gamma-copper iodide (F4̄3m)
functional: SevenNet-0+D3(BJ) (machine-learned potential)
energy relative to the R3m structure: -0.05 meV/atom